Computed values

Au₃InO₆ (C2/m, No. 12), temperature: 900, bands: hse06, carriers: electrons, doping: 19 by derived from AMSET without the carriers' screening of phonons (r2SCAN's bands fitted to HSE06's, with spin-orbit coupling), and from the phonons' Boltzmann equation (r2SCAN) → peak figure of merit with electrons at 900 K for the lattice scaled from 300 K 0.39
B3 beryllium telluride, temperature: 300 by derived from AMSET without the carriers' screening of phonons (r2SCAN's bands fitted to HSE06's, with spin-orbit coupling), and from the phonons' Boltzmann equation (r2SCAN+rVV10) → peak figure of merit with electrons at 900 K for the lattice scaled from 300 K 0.14
TlCuO (I4₁/a, No. 88), temperature: 900, bands: hse06, carriers: electrons, doping: 19 by derived from AMSET without the carriers' screening of phonons (r2SCAN's bands fitted to HSE06's, with spin-orbit coupling), and from the phonons' Boltzmann equation (r2SCAN+U) → peak figure of merit with electrons at 900 K for the lattice scaled from 300 K 1.01
HgCd7S16 (R-3), temperature: 900, bands: hse06, carriers: electrons, doping: 19 by derived from AMSET without the carriers' screening of phonons (r2SCAN's bands fitted to HSE06's, with spin-orbit coupling), and from the phonons' Boltzmann equation (r2SCAN+rVV10) → peak figure of merit with electrons at 900 K for the lattice scaled from 300 K 0.33